Simulation summary

Formula; System; Method; Atomic-sphere magnetic moment of the Ga at t = 224.17 fs [μ_B]
GaAs(100)-(2×2), ending in As-S pairs; recoil ejection of Ga from the surface, Ga given 9.38 eV along the outward surface normal, 3 Ga-As and 1 Ga-S bonds to the rest of the surface, Δz = 1.50 Å below the highest atom, 1.28 nm² cell, 0 K, single run; r²SCAN molecular dynamics; 0.16